r2SCAN meta-GGA gives Rh substituting for Al at the Σ3 (111)[1-10] symmetric tilt grain boundary in CsCl-type RhAl (substituting on the most compressed Al site, one antisite atom per 0.61 nm²) (remark: not checked against measurements) a solute segregation energy, referenced to a substitutional site in bulk RhAl (negative values favour segregation) of -0.06 eV.

DFT-LDA gives 6.25 cat.% La + 6.25 cat.% Al co-doped tetragonal HfO2 (P42/nmc) with compensating O vacancies on 3.12% of O sites (σ = 0, single SQS configuration, Hf28La2Al2O62) (remark: the same calculation in r2SCAN+rVV10 missed its lab check; the polar phase is strongly distorted; the tetragonal cell is distorted, and is tetragonal only on average) a ΔE relative to the polar Pca2_1 phase of -45.5 meV per formula unit.

LAK on r2SCAN geometries predicts that an O atom (bonded to 3 In; 2.46 Å from the defect) at an O vacancy (charge +2; the missing O was bonded to 3 In and 1 Ga; nearest metals In at 2.1 Å, Ga at 2.3 Å, In at 2.5 Å, In at 3.0 Å and Ga at 3.3 Å) in a-InGaZnO4 (remark: such values missed their lab check; a learned potential made the glass; includes a lasting rearrangement of the glass) has a ¹⁷O quadrupole coupling constant (C_Q) of 6.06 MHz.

transition-state theory on ωB97M-V//r2SCAN+rVV10 predicts that the reaction O-H* + Ti(OiPr)4 → O-Ti(OiPr)3* + iPrOH (first ligand exchange) on α-Al2O3(0001), hydroxylated, 15.3 bridging OH groups/nm² (1.37 nm² supercell) (remark: r2SCAN+rVV10 missed its lab check on barriers) has a log10 of the rate constant in s⁻¹ from the adsorbed state at 100 °C of -0.1, a log10 of the rate constant in s⁻¹ from the adsorbed state at 200 °C of 2.6, a log10 of the rate constant in s⁻¹ from the adsorbed state at 300 °C of 4.4 and a log10 of the rate constant in s⁻¹ from the adsorbed state at 400 °C of 5.6.

one-shot HSE06 on r2SCAN+rVV10 orbitals and geometries predicts that I41/amd TiO2 (anatase) as a freestanding (100) slab 7 cation layers thick (zero adsorbate coverage) (remark: this method missed its lab check; the k-mesh can miss a band edge) has an ionisation potential from the bulk valence band maximum averaged over the two faces of 8.07 eV.

B2GP-PLYP-D3(BJ)//ωB97X-D3(BJ) gives dissociative ionization of gaseous Ru(CO)5 to Ru(CO)4⁺ + CO + 2e⁻ by electron impact (remark: not checked against measurements) a minimum energy thermochemically required for the reaction at 0 K of 9.21 eV.

transition-state theory with Eckart tunneling on ωB97M-V//ωB97X-D3(BJ) gives the gas-phase protolysis Si(CH3)3(N(CH3)2) + CH3OH → Si(CH3)2(N(CH3)2)(OCH3) + CH4 (remark: this method missed its lab check on rates) a log10 of the reaction efficiency k/k_coll at 100 °C in the high-pressure limit of -30.3, a log10 of the reaction efficiency k/k_coll at 200 °C in the high-pressure limit of -25.3, a log10 of the reaction efficiency k/k_coll at 300 °C in the high-pressure limit of -21.9 and a log10 of the reaction efficiency k/k_coll at 400 °C in the high-pressure limit of -19.5.

PBE0-D3(BJ)//ωB97X-D3(BJ) predicts that gaseous Zr(OH) (name: hydroxozirconium) (remark: not checked against measurements) has a vertical ionization energy of 6.01 eV, an adiabatic ionisation energy of 5.99 eV, a vertical EA of 0.53 eV, an electron affinity (adiabatic) of 0.64 eV and a VDE (anion) of 0.75 eV.

a mean-field microkinetic model on RPBE//rev-vdW-DF2 (worse than guessing on published processes) gives the Ru(acac)3–O2–H2 thermal ALD process for Ru on Ru(10-15) (doses: 10 Pa for 2 s then 100 Pa for 10 s then 100 Pa for 10 s, with 5 s purges, acac: acetylacetonate) (remark: this model missed its lab check; every site acts as a step edge in the model; the precursor already loosens a ligand as it lands; the model has no sink for the precursor's carbon, so any that stays limits growth; etching; that may be false, as this functional puts deposition too far uphill; the outcome rests on a by-product's vapour pressure, which is very unsure; etching may be this functional's error) a net per-cycle Ru growth at 400 °C of -22000 atoms/nm².

r2SCAN with HSE06 band edges + a polaron self-interaction correction gives Na incorporated on the Al sublattice in magnesium aluminate spinel in Fd-3m, no. 227 (remark: the host's gap may be too narrow) a (−1/−2) level relative to the valence band maximum of 2.66 eV and a (−1/−2) level's depth below the conduction band minimum of 4.52 eV.

PBEsol on rescaled r2SCAN geometries gives cleavage along the (310) plane of Cu (copper) in Fm-3m, no. 225 (interlayer spacing 0.56 Å at the cleavage plane) (remark: not checked against measurements) a work of cleavage into two relaxed (1×1) surfaces of 3.98 J m⁻², an unrelaxed work of separation (both surfaces combined) of 4.09 J m⁻² and a maximum traction under rigid separation (estimated at the r2SCAN peak-traction opening) of 24.4 GPa.

HISS + transition-state theory with a kT/h prefactor predicts that a Si dangling bond (backed by three Si, a model of the Pb1 centre) near the interface of SiO2 on Si(001) (model 2) (1.1 Å into the Si from interface 2, total charge +1, reaction: Si-H + H on an anion → bare Si + H2) (remark: one path at one site in one model; the H2 is bound to the site; the same calculation in HSE06 missed its lab check) has a decadic logarithm of the forward rate constant in 1/s, corrected for zero-point energy, at 125 °C of 5.3, a decadic logarithm of the forward rate constant in 1/s, corrected for zero-point energy, at 400 °C of 8.7, a log10 of the ZPE-corrected reverse rate constant in s⁻¹ at 125 °C of 8.0 and a log10 of the ZPE-corrected reverse rate constant in s⁻¹ at 400 °C of 10.2.